Computed values

| formula | system | method | remark | result |
|---|---|---|---|---|
| clean (110) facet of Mo | reaction SiMe2(nOct)(NMe2) → SiMe2(nOct)* + NMe2* (SiMe2(nOct)(NMe2) = (dimethylamino)dimethyl(octyl)silane), cell footprint 1.54 nm² | rev-vdW-DF2//r2SCAN+rVV10 | not checked against measurements | reaction energy to the adsorbed products relative to the separated reactants (annealed surface) -2.35 eV |
| methylated amorphous SiO2 (a model of SiOCH), with 2.8 Si-CH3 and 1.4 OH per nm² | reaction O-H* + MoF6 → O-MoF5* + HF, 1.45 nm² cell | HSE06-D3(BJ)//r2SCAN+rVV10 | not checked against measurements; one patch of a glass that a learned potential made; the slab may have a lower form | final-state energy with products adsorbed, relative to reactants at infinite separation -0.63 eV; net reaction energy with reactants and products at infinite separation -0.38 eV; desorption energy E<sub>des</sub> of the gas-phase product 0.25 eV |
| MgSiO<sub>3</sub> (amorphous) | reaction Si-O + HF → Si-F + H-O of one molecule with one Si-O bond, local environment of one typical 1.61 Å bond: 4 O around the attacked Si, 2 Si and 1 Mg around the leaving O, whose remaining bonds make 126° and 130° with that bond | r2SCAN+rVV10 | this method missed its lab check on reaction energies; a learned potential made the glass; other bonds change too; the search is unsure in glasses with a metal; the attacked bond doesn't fully break | energy change on reaction, starting from the free gas and the gas-free glass (negative when favoured) 0.01 eV |
| the reaction CH3C(C)C(C)CH3* + O* → CH3C(C)C(C)CH2* + OH* on Ru(10-11) | - | rev-vdW-DF2 | not checked against measurements | reaction energy with each species adsorbed separately 0.68 eV |
| reaction Ir(cod)(Cp)* → Ir(cod)* + (Cp)* on Ir(211) | cod: 1,5-cyclooctadiene | rev-vdW-DF2 | this method puts whole depositions too far uphill | reaction energy with each species adsorbed separately -3.70 eV |
| *SiHN(C(CH<sub>3</sub>)(NCH<sub>3</sub>))(CH<sub>3</sub>) → *Me-amd + *SiH on CoSi(100) (Co/Si-term.) | Me-amd: N,N'-dimethylacetamidinate | optB88-vdW//rev-vdW-DF2 | not checked against measurements | reaction energy with each species adsorbed separately -0.23 eV |
| dissociation of SiH<sub>2</sub>N(C(CH<sub>3</sub>)(NCH(CH<sub>3</sub>)<sub>2</sub>))(CH(CH<sub>3</sub>)<sub>2</sub>)* into SiHN(C(CH<sub>3</sub>)(NCH(CH<sub>3</sub>)<sub>2</sub>))(CH(CH<sub>3</sub>)<sub>2</sub>)* and H* on the Co(0001) surface | - | rev-vdW-DF2 | not checked against measurements | reaction energy with each species adsorbed separately -0.19 eV |
| reaction Ti(N(CH3)2)(Cp)* → Ti(Cp)* + N(CH3)2* on Si/Ti-terminated C54-TiSi2(131) (axes a < b < c) | - | r2SCAN+rVV10//rev-vdW-DF2 | this method puts whole depositions too far uphill | reaction energy with each species adsorbed separately 0.88 eV |
| reaction RhO(cod)* → RhO* + cod* on Rh(111) | cod: 1,5-cyclooctadiene | r2SCAN+rVV10//rev-vdW-DF2 | this method puts whole depositions too far uphill; the slab's lower magnetic state isn't used | reaction energy with each species adsorbed separately 0.95 eV |
| bare Cu(111) | reaction FC6H4NH2 → C6H5FN* + H* (by C-H scission), 0.88 nm² cell | r2SCAN+rVV10 | not checked against measurements | final-state energy with products adsorbed, relative to reactants at infinite separation -0.52 eV |
| amorphous HfO<sub>2</sub> with 6.7 OH/nm² | reaction Ru(tmm)(CO)3 → Ru(tmm)(CO)2* + CO (Ru(tmm)(CO)3 = tricarbonyl(trimethylenemethane)ruthenium) at a full inhibitor layer of aniline (bound by aniline + OH* → C6H6N* + H2O; 4.2 per nm²), less one molecule per cell,, cell footprint 1.19 nm² | r2SCAN+rVV10 | not checked against measurements; one patch of a glass that a learned potential made | net reaction energy with reactants and products at infinite separation 1.61 eV |
| Si(100)-(2×1):H with one H per dimer atom | reaction Si-H* + Ru(dmpd)2 → Si-Ru(dmpd)* + Hdmpd (with further changes of bonds; Ru(dmpd)2 = bis(2,4-dimethylpentadienyl)ruthenium), cell footprint 1.18 nm² | rev-vdW-DF2//r2SCAN+rVV10 | not checked against measurements | final-state energy with products adsorbed, relative to reactants at infinite separation -0.50 eV |
| elementary step AlH<sub>3</sub>Cl* + * → AlH<sub>3</sub>* + Cl* on W(110) | - | r2SCAN+rVV10//rev-vdW-DF2 | this method puts whole depositions too far uphill | reaction energy with each species adsorbed separately -0.03 eV |
| amorphous Si<sub>46</sub>N<sub>32</sub>C<sub>26</sub>H<sub>28</sub> (SiCN:H, [H] = 21 at.%) | reaction Si-H + NH3 → Si-NH2 + H2 of one molecule with one Si-H bond, minimum over the sampled bonds of this type | r2SCAN+rVV10 | this method missed its lab check on reaction energies; the glass is a bond-switching model; this glass's gap and easiest reactions may be those of defects | ΔE<sub>r</sub> (free gas + empty glass → reacted glass + free gaseous byproduct, < 0 if favorable) -0.87 eV |
| amorphous In2O3 | reaction In-O + H2O → In-OH + H-O of one molecule with one In-O bond, at one 2.23 Å bond picked as typical, with the attacked In bonded to 6 O, and the leaving O to 4 In at angles of 101°, 103° and 114° to the bond | r2SCAN+rVV10 | this method missed its lab check on reaction energies; a learned potential made the glass; other bonds change too; the search is unsure in glasses with a metal; includes a lasting rearrangement of the glass | energy change on reaction, starting from the free gas and the gas-free glass (negative when favoured) 0.39 eV |
| reaction Al(N(CH3)2)2(dmap)* → Al(N(CH3)2)2* + dmap* on Al/Ni-terminated NiAl(110) | dmap: 1-dimethylamino-2-propoxide | r2SCAN+rVV10//rev-vdW-DF2 | this method puts whole depositions too far uphill | reaction energy with each species adsorbed separately 0.39 eV |